DFT results

RPBE//rev-vdW-DF2 gives SiH₃SiH₂ on Ru(0001) with 11.8 preadsorbed F atoms per nm² (cell cross-section 1.02 nm^2) (remark: the same calculation in rev-vdW-DF2 missed its lab check on clean surfaces; an adsorbed state may be short-lived; an adsorbate has partly split) a change in adsorption energy relative to the clean surface (positive = weaker binding) of 3.16 eV.